DFT results

With HSE06, we obtain for the (100) surface plane of triclinic Zn3Sb2 (P-1) (16.9 Å film) (remark: doubtful: it includes the strain energy of another functional's geometry) an E_surf of 0.32 J m-2.
With LDA, we obtain for the (100) surface of Hg2SeTe (P-4m2) (6.7 Å film) a conduction band minimum below the vacuum level of 4.56 eV.